Computed values

[HSE] aluminum-hafnium-oxygen glass (25 at.% Al, 12.5 at.% Hf and 62.5 at.% O), chromium incorporated on the aluminum site, mean over sites (remark: this method failed its lab check; a learned potential made the glass): effective electron–electron correlation energy U (charge state +2) = 0.42 eV
[HSE] hafnium-oxygen glass (33.3 at.% Hf and 66.7 at.% O), iron incorporated on the hafnium site, mean over sites (remark: this method failed its lab check; a learned potential made the glass): effective electron–electron correlation energy U (charge state -1) = 2.19 eV, effective electron–electron correlation energy U (charge state -2) = 2.17 eV
[HSE] aluminum-nitrogen-oxygen glass (42.9 at.% Al, 14.3 at.% N and 42.9 at.% O), interstitial silver atom, mean over sites (remark: this method failed its lab check in oxides; a learned potential made the glass): effective electron–electron correlation energy U (charge state 0) = -0.32 eV
[HSE] gallium-oxygen glass (40 at.% Ga and 60 at.% O), copper incorporated on the gallium site, mean over sites (remark: this method failed its lab check; a learned potential made the glass): effective electron–electron correlation energy U (charge state -1) = 2.63 eV